Crystal  Symmetry  System  Functional  Result
GaTe  -  2D form, uniaxially strained in-plane by +2%, normal to a shortest lattice vector  PBE+D3(BJ)  energy relative to the unstrained cell 2.483 meV/atom; uniaxial stress, positive in tension 1.107 N/m
orthorhombic CuGaSn2O6  Pmm2  -  PBE+U  net magnetic moment 0.02 μB per atom
tetragonal Cs2SnBrClI4  I4mm  +3% biaxial strain in (001), no Poisson relaxation  r2SCAN  mean electron effective mass 0.41 electron masses
Ba2CaWS6  I4/m  +3% biaxial strain in the (100) plane, other dimensions held  PBEsol  theoretical band gap 0.27 eV